{"compound": "Sr3Bi4O9", "space_group": "Cc", "method": "HSE", "calculated smallest direct gap [eV]": 3.80, "calculated SOC-corrected band gap [eV]": 3.28, "density [g/cm³]": 7.73, "E_hull (compound itself excluded from the hull) [meV per atom]": 102}
{"compound": "LaOS", "space_group": "#64", "method": "HSE", "calculated smallest direct gap [eV]": 3.07}
{"compound": "α-GeTe", "space_group": "R3m", "observed": "density = 6.17 g/cm³ (single crystal, 298 K)", "method": "HSE", "calculated smallest direct gap [eV]": 1.06, "density [g/cm³]": 6.00}
{"compound": "InAlTe2", "space_group": "#122", "method": "HSE06+D3", "calculated smallest direct gap [eV]": 1.97, "density [g/cm³]": 5.09, "E_hull (compound itself excluded from the hull) [meV per atom]": 101}
{"compound": "NbPtGa", "space_group": "#216", "method": "HSE", "calculated smallest direct gap [eV]": 1.07, "calculated SOC-corrected band gap [eV]": 0.92, "density [g/cm³]": 10.94, "E_hull (compound itself excluded from the hull) [meV per atom]": -19}
{"compound": "GeWO4", "space_group": "#33", "method": "r2SCANh", "calculated smallest direct gap [eV]": 2.17, "calculated SOC-corrected band gap [eV]": 2.09, "density [g/cm³]": 6.76}
{"compound": "Ge9O3N10", "space_group": "#173", "method": "HSE", "calculated smallest direct gap [eV]": 3.91}
{"compound": "Ge2SiAs", "space_group": "R-3m", "method": "HSE", "calculated smallest direct gap [eV]": 0.38}